Simulation summary

With r2SCAN+rVV10, we obtain for the reaction La-O + H2O → La-OH + H-O of one molecule with one La-O bond in non-crystalline La₂O₃ (at one 2.39 Å bond picked for a low product, with the attacked La bonded to 6 O, and the leaving O to 3 La at angles of 105° and 106° to the bond) (remark: this method missed its lab check on reaction energies; a learned potential made the glass; other bonds change too; the search is unsure in glasses with a metal; the molecule falls apart with no barrier; the attacked bond doesn't fully break) a free energy of reaction (each gas at 1 bar, 25 °C) of -1.61 eV, a free energy of reaction (each gas at 1 bar, 400 °C) of -0.99 eV and a free energy of reaction (each gas at 1 bar, 900 °C) of -0.22 eV.
With r2SCAN+rVV10, we obtain for the reaction La-O + HBr → La-Br + H-O of one molecule with one La-O bond in non-crystalline LaAlO₃ (at one 2.36 Å bond picked as typical, with the attacked La bonded to 8 O, and the leaving O to 4 La at angles of 106°, 106° and 112° to the bond) (remark: this method missed its lab check on reaction energies; a learned potential made the glass; other bonds change too; the search is unsure in glasses with a metal; the molecule falls apart with no barrier; the attacked bond doesn't fully break; includes a lasting rearrangement of the glass) a free energy of reaction (each gas at 1 bar, 25 °C) of 1.44 eV, a free energy of reaction (each gas at 1 bar, 400 °C) of 2.05 eV and a free energy of reaction (each gas at 1 bar, 900 °C) of 2.84 eV.